Simulation summary

crystal	symmetry	method	result
monoclinic Rb2TlSb2	#12	r2SCAN+rVV10	mean Bader charge (Rb) 0.74 e; mean Bader charge (Tl) -0.01 e; mean Bader charge (Sb) -0.73 e
tetragonal Pd2AgCd3	#123	DFT (r2SCAN)	mean Bader charge (Pd) -0.42 e; mean Bader charge (Ag) -0.21 e; mean Bader charge (Cd) 0.35 e
MgAg8Al2	C2/m	DFT (r2SCAN)	mean Bader charge (Mg) 1.57 e; mean Bader charge (Ag) -0.46 e; mean Bader charge (Al) 1.04 e
tetragonal LaPS4	#142	r2SCAN+rVV10	mean Bader charge (La) 1.97 e; mean Bader charge (P) 1.63 e; mean Bader charge (S) -0.90 e
Ba2CaFeO6	Fm-3m	r2SCAN+U	mean Bader charge (Ba) 1.59 e; mean Bader charge (Ca) 1.55 e; mean Bader charge (Fe) 2.02 e; mean Bader charge (O) -1.12 e
hexagonal CaY5In3	#193	DFT (r2SCAN)	mean Bader charge (Ca) 1.19 e; mean Bader charge (Y) 1.24 e; mean Bader charge (In) -2.46 e
tetragonal Sr2MgIn	#123	DFT (r2SCAN)	mean Bader charge (Sr) 1.21 e; mean Bader charge (Mg) -0.73 e; mean Bader charge (In) -1.70 e
monoclinic Rb3BP2	#15	r2SCAN+rVV10	mean Bader charge (Rb) 0.77 e; mean Bader charge (B) -1.14 e; mean Bader charge (P) -0.58 e
cubic Cs4SnGe3Cl12	#229	r2SCAN+rVV10	mean Bader charge (Cs) 0.89 e; mean Bader charge (Sn) 1.35 e; mean Bader charge (Ge) 1.17 e; mean Bader charge (Cl) -0.70 e
SrRh2IrGa4	R-3m	DFT (r2SCAN)	mean Bader charge (Sr) 1.36 e; mean Bader charge (Rh) -0.84 e; mean Bader charge (Ir) -0.99 e; mean Bader charge (Ga) 0.33 e
orthorhombic V6Mo5Ni	#71	DFT (r2SCAN)	mean Bader charge (V) 0.70 e; mean Bader charge (Mo) -0.65 e; mean Bader charge (Ni) -0.98 e
tetragonal ScNbSi	#139	DFT (r2SCAN)	mean Bader charge (Sc) 1.50 e; mean Bader charge (Nb) 0.36 e; mean Bader charge (Si) -1.86 e
triclinic Sr4Ru4O11	#1	DFT (r2SCAN)	mean Bader charge (Sr) 1.62 e; mean Bader charge (Ru) 1.59 e; mean Bader charge (O) -1.16 e
orthorhombic Np(PO4)F	#62	r2SCAN+U	mean Bader charge (Np) 2.80 e; mean Bader charge (P) 3.89 e; mean Bader charge (O) -1.49 e; mean Bader charge (F) -0.75 e
tetragonal Sr2IrSn8	#123	DFT (r2SCAN)	mean Bader charge (Sr) 1.30 e; mean Bader charge (Ir) -1.25 e; mean Bader charge (Sn) -0.17 e
orthorhombic LaYPdCu	#38	DFT (r2SCAN)	mean Bader charge (La) 1.29 e; mean Bader charge (Y) 1.56 e; mean Bader charge (Pd) -1.62 e; mean Bader charge (Cu) -1.23 e